Calculated properties

Crystal	Symmetry	Functional	Volume per atom [Å^3/atom]
Y$_3$Ir$_2$Si$_2$ (yttrium iridium silicide)	Cmcm	DFT (r2SCAN)	20.0